## Co2Se2BrCl (Pmm2, No. 25)
r2SCAN+rVV10 results
atomic volume: 19.9 Å^3/atom

## (11-1)-oriented Cs3PuO4(OH)2·3H2O surface (C2/c, No. 15), H-terminated, with 2 Cs beneath
r2SCAN results
energy of occupied surface states above the valence band maximum: 0.15 eV
direction-averaged surface stress (tensile positive): 0.3 N/m